Computed values

* Sr2IrSi [R3m, No. 160]: r2SCAN+rVV10 density 5.30 g/cm³, energy above competing phases 17 meV/atom, cohesive energy 4.66 eV/atom, states at Fermi level 0.81 per eV per atom
* Ni6InAs [P4/mmm]: DFT (r2SCAN) (remark: the magnetic order is undecided) net magnetic moment 0.04 μB per atom